First-principles data

crystal; symmetry; system; functional; remark; result
InGaAl10Sb2As10; Fmm2; -; DFT (PBEsol); doubtful; hole mass (harmonic mean over directions) 0.367 m_e
Na3Sr3AsPSb; P-6, hexagonal; -; DFT (PBEsol); -; "hole mass (harmonic mean over directions) 0.320 m_e; energy of mixing from Na3Sr3P2Sb and Na3Sr3As2Sb in the P-62m structure 0.718 meV/atom"
Cs3RbBr4F4; Amm2; -; mBEEF; doubtful; hole mass (harmonic mean over directions) 3.269 m_e
LaBS3; P21/m, monoclinic; -; DFT (LDA); -; hole mass (harmonic mean over directions) 0.545 m_e
Rb2SiH5F; I4mm; -; DFT (r2SCAN); -; hole mass (harmonic mean over directions) 1.568 m_e
Mo3WOs2Te8; P1; -; DFT (r2SCAN); -; "hole mass (harmonic mean over directions) 0.577 m_e; energy of mixing from Mo2OsTe4 and W2OsTe4 in the P-1 structure -1.343 meV/atom"
BaN3Cl; P21/m; -; mBEEF; doubtful; hole mass (harmonic mean over directions) 6.416 m_e
CoI3; R-3, rhombohedral; two-dimensional (2D) nanosheet, 1 layer; TM; -; hole mass (harmonic mean over directions) 0.847 m_e
Y2ScIn3Se6; C2/m, monoclinic; -; MS1; -; hole mass (harmonic mean over directions) 0.225 m_e
MgAg2TiS4; I-4, tetragonal; -; DFT (LDA); -; hole mass (harmonic mean over directions) 1.061 m_e
In2AlGaSSe3; Pm, monoclinic; -; r2SCAN+D3(BJ); -; "hole mass (harmonic mean over directions) 0.371 m_e; shear modulus (Hill average) 17.08 GPa; Young's modulus (Hill average) 42.67 GPa; energy of mixing from In2Ga2SSe3 and In2Al2SSe3 in the Pm structure -6.059 meV/atom; Poisson's ratio (Hill average) 0.249"
HgGa2Se2; C2/m, monoclinic; -; DFT (LDA); -; hole mass (harmonic mean over directions) 0.217 m_e